According to DFT (PBEsol), Sr3Al3Ge2SbO14 (space group P321) (temperature: 300) has a maximum directional κ_lat at T = 300 K from the phonon BTE with PBEsol force constants of 2.53 W/m·K, a κ_l,avg (300 K, isotopically pure, BTE, PBEsol) of 2.03 W/m·K, a four-phonon scattering fraction for heat-carrying phonons at 300 K (BTE, PBEsol) of 16.0 %, a thermal-conductivity-weighted median phonon mean free path Λ_50 at 300 K (Boltzmann transport, PBEsol) of 8.8 nm, an a-axis lattice thermal conductivity at 300 K (BTE, PBEsol) of 1.76 W/m·K and a κ_ph,b (300 K, PBEsol BTE) of 1.76 W/m·K.